First-principles data

Compound, Space group, Case, Method, Remark, Result
bare Si(100) slab with p(2×2) dimer buckling, -, "O atom (bonded to S, and to Si of the surface; one of 2 alike) of intact adsorbed SO2, coverage = 0.85/nm2", r2SCAN ΔSCF on r2SCAN+rVV10 geometries, "its lab check passed, but had no case like this", "O 1s binding energy (referenced to the vacuum level of the adsorbate-free surface, calibrated to one measured line) 536.78 eV"
a-WO₃ with 4.1 OH/nm² (W native oxide model), -, "reaction O-H* + MoO2Cl2 → O-MoO2Cl* + HCl, 1.46 nm² surface unit cell, gas-phase pressure of 10 Pa", transition-state theory on rev-vdW-DF2//r2SCAN+rVV10, not checked against measurements; one patch of a glass that a learned potential made; other bonds change too, "Ea for desorption of the gaseous product (Arrhenius, 250 °C) 0.31 eV; log10 of the first-order rate constant for desorption of the gaseous product in s⁻¹ at 250 °C 13.0"
In-Ga-O in the amorphous phase (In:Ga at. ratio 1:1), -, "H atom (of a hydroxyl; nearest O at 0.999 and 1.64 Å; its O has Ga at 1.88 Å (which has 4 O), Ga at 2.12 Å (5 O), In at 2.39 Å (6 O)) at interstitial H (charge +1; as a hydroxyl; nearest metals Ga at 2.3 Å, Ga at 2.3 Å, Ga at 2.5 Å, Ga at 2.9 Å and In at 3.2 Å)", HSE06 on r2SCAN geometries, "such values missed their lab check, which had only other elements; a learned potential made the glass", nuclear quadrupole coupling constant C_Q of ²H 0.193 MHz; asymmetry ηQ of the quadrupole coupling tensor 0.04
aqueous cleavage of the Si-O bond of Si(CH2Cl)(OH)2-OSiH3 (a cluster model of a low-k film or a silane's monolayer) by HF with H3O⁺, -, "associative mechanism, 3 additional explicit waters, preformed etchant complex at 1 mol/L", ωB97M-V/SMD//B3LYP-D4, this method missed its lab check, "overall free-energy barrier ΔG‡ (25 °C, largest climb from the reactants or any earlier minimum) 68.3 kJ/mol; log10 of the pseudo-first-order Eyring rate constant per bond in s⁻¹ at 25 °C and 1 mol/L preassociated etchant 0.8"
an isolated pair of neutral Ne and Ag atoms, -, "lowest electronic state found, spin-unrestricted", scalar-relativistic MP2, unlike r2SCAN's, number of spin-up minus spin-down electrons with the atoms 0.35 Å apart 1
"Cu (111), bare", -, "reaction Ru(chd)(CO)3 → RuC8H7O2* + H* + CO* (in which further bonds part too; Ru(chd)(CO)3 = tricarbonyl(1,3-cyclohexadiene)ruthenium), 0.88 nm² of surface per supercell", r2SCAN+rVV10, this method missed its lab check on barriers, TS energy relative to separated reactants -0.02 eV
clean (0001) face of Al₂O₃ in the alpha phase, -, "surface Al atom (bonded to 3 O, and to O of the adsorbate; 0.5 Å above the adsorbate-free surface's top heavy atom) beside intact adsorbed hexafluoroacetylacetone (enol), coverage = 0.73/nm2", r2SCAN ΔSCF on r2SCAN+rVV10 geometries, "its lab check passed, but had no case like this; at best metastable, as a reacted form is lower; a bond of the surface opens", Al 2p3/2 CLS relative to the substrate component 0.34 eV; initial-state term of ΔEB(Al 2p3/2) relative to the substrate line -0.06 eV; relaxation contribution to the Al 2p3/2 chemical shift with respect to the substrate peak 0.40 eV
a-InGaZnO₄ obtained at a quenching rate of 3 K ps⁻¹, -, "O atom (neighbours Ga at 1.80 Å (which has 3 O), Ga at 1.83 Å (4 O), Zn at 2.01 Å (4 O); 2.52 Å from the defect) at an O vacancy (charge +1; the missing O was bonded to 3 Ga; nearest metals Ga at 1.9 Å, Ga at 1.9 Å, Ga at 2.2 Å, Ga at 2.9 Å and Zn at 3.4 Å)", DFT-r2SCAN, not checked against measurements; a learned potential made the glass; this form is never the stable one in HSE06, isotropic component of the ¹⁷O hyperfine tensor -44.6 MHz; ¹⁷O hyperfine principal value (smallest in magnitude) -31.1 MHz; intermediate-magnitude ¹⁷O A-tensor principal component -31.8 MHz; ¹⁷O HFC tensor principal value of greatest magnitude -70.9 MHz
OH-terminated amorphous TiO₂ (4.1 OH nm⁻²), -, "reaction MoCl5 → MoCl4* + Cl* at a full inhibitor layer of acetylacetone (enol) (bound by Hacac + OH* → C5H7O2* + H2O; 2.0 per nm²), less one molecule per cell,, 1.46 nm² surface unit cell, gas-phase pressure of 10 Pa", transition-state theory on optB88-vdW//r2SCAN+rVV10, "not checked against measurements; from a constrained structure, not a true saddle; one patch of a glass that a learned potential made; the product can fall back, so it assumes a further step that takes 1 s; the true top may be higher; with estimated vibrations", "lg(r_net / s⁻¹) per site, competing pathways excluded, T = 250 °C -0.2; lg(r_net / s⁻¹) per site, competing pathways excluded, T = 400 °C -3.3; lg(r_net / s⁻¹) per site, competing pathways excluded, T = 550 °C -5.3"
gas-phase reaction PH2(NMe2) → PH3 + MeN=CH2, -, -, transition-state theory on r2SCAN-D4//PBE0-D3(BJ), not checked against measurements, log10[k∞(200 °C)/s⁻¹] -18.6; log10[k∞(300 °C)/s⁻¹] -13.0; log10[k∞(400 °C)/s⁻¹] -9.1
gas-phase dissociation GaMeBr2⁺ → GaMeBr⁺ + Br, -, -, ωB97M-V//ωB97X-D3(BJ), not checked against measurements, fragmentation energy at 0 K 0.74 eV
gaseous MoO2Cl2, -, name: dichlorodioxomolybdenum, binary-encounter-Bethe (BEB) theory on Hartree-Fock orbitals with an ωB97M-V threshold, not checked against measurements; Hartree-Fock's electronic state may differ from DFT's, peak value of the total electron ionisation cross-section Q_ion 11.3 Å²; peak position of the electron-impact ionization cross section 86 eV
Sn-doped polar orthorhombic (Pca2_1) ZrO₂ with Sn on 3.12% of the cation sites and uncompensated vacancies on 3.12% of the O sites, -, "unstressed, a single quasi-random Zr₃₁SnO₆₂ supercell, uniform P reversal in which polar and spacer layers trade places", DFT-PBEsol, not checked against measurements, "ΔEsw (switching barrier) 30.8 meV per formula unit; energy of the switched state relative to the initial state, with the dopant sites unchanged -0.1 meV per formula unit; c-axis spontaneous polarization, half the polarization change on switching 52.3 μC cm⁻²"
ligand-transfer intermediate in the gas-phase reaction NbCl₅ + AlI₃ → NbCl₄I + AlClI₂, -, "singlet, both breaking and forming bonds present", PW6B95-D3(BJ)//ωB97X-D3(BJ), not checked against measurements, ΔH(298 K) relative to separated reactants -94.5 kJ/mol
SiH₂F₂* → SiH₂F* + F* on the Si-terminated (101̄1) surface of hexagonal MoSi₂, -, -, r2SCAN+rVV10//rev-vdW-DF2, the same calculation in rev-vdW-DF2 missed its lab check, activation barrier relative to the adsorbed reactant 0.76 eV; transition-state energy referenced to the vapour-phase reactant 0.50 eV
the reaction (MeCp)* → cyclo[C(CH2)CHCHCHCH]* + H* on Ir(111), -, -, RPBE//rev-vdW-DF2, -, activation barrier relative to the adsorbed reactant 0.66 eV
gaseous RhI(CO)3, -, name: tricarbonyliodorhodium, ωB97M-V without VV10//ωB97X-D3(BJ), not checked against measurements, isotropic static electronic polarizability 17.3 Å³
the aqueous cleavage of the Si-N bond of SiF3-NH2 (a cluster model of silicon nitride) by F⁻, -, "3 further explicit waters, etchant at 1 mol/L, associative path", ωB97M-V/C-PCM//B3LYP-D4, "this method missed its lab check; rough, as its top isn't a saddle; ωB97M-V's Si-N barriers are far below those from measured etch rates", "overall free-energy barrier ΔG‡ (25 °C, largest climb from the reactants or any earlier minimum) 38.3 kJ/mol; log10 of the reaction rate per bond in 1/s from the Eyring equation at 25 °C with 1 M etchant 6.1"
gas-phase reaction HfCp2(NEtMe)2 → HfCp2(NEtMe) + NEtMe, -, -, r2SCAN-D4//PBE0-D3(BJ), not checked against measurements, reaction enthalpy for bond cleavage at 298 K 288.4 kJ/mol
amorphous Ga2O3, -, "O atom (bonded to 3 Ga; 3.09 Å from the defect) (the lower in coupling of 2 such) at an O vacancy (charge +2; the missing O was bonded to 3 Ga; nearest metals Ga at 2.6 Å, Ga at 2.8 Å, Ga at 2.8 Å, Ga at 3.0 Å and Ga at 3.2 Å)", DFT-r2SCAN, such values missed their lab check; a learned potential made the glass, nuclear quadrupole coupling constant C_Q of ¹⁷O 6.52 MHz; asymmetry ηQ of the quadrupole coupling tensor 0.30
4H-SiC, -, "H–H defect pair (Hᵢ–Hᵢ), 4H polytype, charge -1, spin 1/2, about C1 symmetry, nucleus: Si with 4 C at 1.89 to 1.90 Å and 1 H at 1.90 Å, 1.9 Å from the atom with the most spin", r2SCAN on HSE06 geometries, this charge is never the stable one; the isotropic part lacks core polarization, ²⁹Si a_iso -46.2 MHz; A_dip(²⁹Si) (A∥ = A_iso + 2A_dip) 1.41 MHz
As + F dissociation channel of the isolated AsF molecule, -, -, r2SCAN-D4//ωB97X-D3(BJ), not checked against measurements, energy required to break the bond at T = 0 K 4.29 eV
[Ru(CH₃O₃S)(H₂O)₅]²⁺(aq), -, "octahedral, doublet, ligand bound by 1 sulfuryl O; ligand, in any protonation state: methanesulfonate", B3LYP-D4/C-PCM with 12 explicit outer waters, -, mean bond length from Ru to the ligand's sulfuryl O 2.036 Å; average Ru–OH₂ bond length 2.060 Å; number of H-bonds donated to outer-shell waters 9; number of solute–outer water hydrogen bonds with the solute as acceptor 3
gaseous WHF3⁻, -, "doublet, anion of: trifluorohydridotungsten", r2SCAN-D4//ωB97X-D3(BJ), a ground state's spin is unsure, change in electronic energy from doublet to quartet 0.06 eV
"amorphous mixed oxide of indium, gallium and zinc in the atomic proportions 1:3:2", -, "H atom (of a hydroxyl; nearest O at 0.983 and 1.83 Å; its O has Ga at 1.85 Å (which has 4 O), Zn at 2.00 Å (3 O)) at interstitial H (charge -1; as a hydroxyl; nearest metals Ga at 2.5 Å, Zn at 2.5 Å, Ga at 2.6 Å, In at 3.0 Å and Zn at 3.4 Å)", HSE06 on r2SCAN geometries, "such values missed their lab check, which had only other elements; a learned potential made the glass; metals trap two of the electrons, and in HSE06 such forms are almost never as stable as charge +1", nuclear quadrupole coupling constant C_Q of ²H 0.240 MHz; asymmetry ηQ of the quadrupole coupling tensor 0.07
Ti₃AlC(001)/monoclinic HfO₂(001)/Ti₃AlC(001), -, "added N atom (bonded to 2 Al at 2.00 Å, 3 Ti at 2.14 to 2.27 Å and 1 Hf at 2.75 Å; 0.4 Å outside the electrode's outer plane) at interstitial N (0.4 Å outside the electrode's outer plane) in a stack", r2SCAN ΔSCF, atoms' shifts narrowly missed their lab check; one small model of the interface; the stack's own moments are left out; the oxide's binding energies are probably too high, N 1s core-level binding energy referenced to EF and calibrated against one experimental peak 397.15 eV
GaP (gallium phosphide), F4̄3m, "Ti on Ga's site at the intrinsic stacking fault on (111), in the q = +1 charge state", r2SCAN (VASP), not checked against measurements; uncertain by about 0.005 eV from the potential step across the fault, "dopant segregation energy at the site closest to the fault plane, taken from the side of the polar fault with the lower dopant energy, negative values meaning segregation is favored -0.081 eV"
gas-phase protolysis CoCp2 + HCOOH → Co(HCOO)Cp + CpH, -, -, ωB97X-D3(BJ), -, r(Co–O) for the bond formed in the first product 2.07 Å; Mayer bond index for the Co-O bond formed in the first product 0.98; Hirshfeld charge of Co in the first product 0.38 e; length of the newly formed H–C bond in the second product 1.11 Å; H–C Mayer bond order in the second product (new bond) 0.92
"amorphous mixed oxide of indium, gallium and zinc in the atomic proportions 2:1:2", -, "O atom (neighbours Ga at 1.78 Å (which has 4 O), Ga at 1.91 Å (5 O), In at 2.15 Å (6 O)), quenched structure 4, no defects, broadening of 1 eV, energy axis shifted so the ZnO peak matches experiment", r2SCAN with a full core hole, such values missed their lab check; a learned potential made the glass, "O K-edge onset energy (σ = 0.25 Mb) 532.49 eV; center of gravity of the O K-edge absorption from 528 to 548 eV 539.05 eV; location of the 1st of 3 maxima in the O K-edge absorption cross-section 534.3 eV; energy of the 2nd of 3 maxima in the oxygen K-edge X-ray absorption spectrum 537.8 eV; E_peak (O K-edge absorption, peak 3 of 3) 541.6 eV"
Al substituting for Ti at the coincidence interface of C54 TiSi2(001) with Si-terminated 3C-SiC(111), -, "one solute atom per 0.59 nm², matched at 3:7 surface cells, rotated by 10.7°, SiC strained by 1.6% and 1%, with a the shortest axis and c the longest", DFT-PBEsol, "the same calculation in r2SCAN missed its lab check; an idealized interface, with no sites tried inside the SiC", "change in ideal work of separation per segregant atom, Rice-Wang thermodynamic model, segregant on the TiSi₂ fracture surface (negative if embrittling) -1.06 eV"
amorphous Si3N4 with 4.3 NH2 and 4.3 NH per nm², -, "reaction Mo(PhEt)2 → Mo(PhEt)* + PhEt (Mo(PhEt)2 = bis(ethylbenzene)molybdenum) at a full inhibitor layer of acetylacetone (enol) (bound by Hacac + NH2* → C5H7O2* + NH3; 3.4 per nm²), 1.16 nm² cell, gas at 10 Pa", transition-state theory on r2SCAN+rVV10, "not checked against measurements; from a constrained structure, not a true saddle; its edge-sharing tetrahedra may be unusually reactive; one patch of a glass that a learned potential made; the slab has a lower form; with estimated vibrations", "log10 of the forward prefactor in s⁻¹ at 250 °C, with the adsorbed state as the initial state 11.1; common logarithm of the forward reaction rate coefficient (per second, from the adsorbed state) at 250 °C -66.8"
interstitial O in a stack of amorphous SiO₂ between W(110) electrodes with 1.8 more O per nm², -, "3.6 Å into the electrode, measured from interface 1, 8.8×10¹³/cm²", LAK, one site in one model; not checked against measurements, "formation energy at the metal gate Fermi level, chemical potential from O₂ molecules 0.70 eV"